Compound & Symmetry & Case & Method & Remark & Result \\
\hline
Al3TiN4 & Pm-3m, no. 221 & (110) facet, top layer a half-occupied layer of Al2N2, then AlTiN2 & r2SCAN & - & surface energy 2.12 J m⁻² \\
Cd3ZnO4 & Pmn21 & (110) surface, ending in Cd over O and Cd, from the bulk band edges & r2SCAN & - & valence band maximum below the vacuum level 5.64 eV \\
Mg3CdTe4 & P-43m, no. 215 & (110) facet, top layer Mg2Te2, then MgCdTe2, from the bulk band edges & HSE06 & - & valence band maximum below the vacuum level 6.19 eV \\
CdZnSeS & P3m1, no. 156 & (10-10) facet, top layer ZnS, then CdSe, from the bulk band edges & r2SCAN & - & valence band maximum below the vacuum level 6.25 eV \\
Mg3Sb2 & P-3m1 & (10-11) surface, ending in Mg over Sb & r²SCAN+rVV10 & - & isotropic surface stress f (tensile positive) 0.7 N/m \\
CaBiS2F & P4/nmm, no. 129 & (001) facet, top layer S, then Bi, from the bulk band edges & r²SCAN+rVV10 & - & valence band maximum below the vacuum level 5.15 eV \\
Cu2SiSeS2 & Imm2, no. 44 & Si_Cu & r²SCAN with HSE06 band edges & further charges may be stable & unpaired electron count at charge +3 0.00; unpaired electron count at charge +1 0.00; unpaired electron count at charge 0 1; unpaired electron count at charge -1 0.00 \\
Bi3CuO6 & P2/m, no. 10 & (110) facet, top layer O, then O and BiO, from the bulk band edges & HSE06 & - & valence band maximum below the vacuum level 6.23 eV \\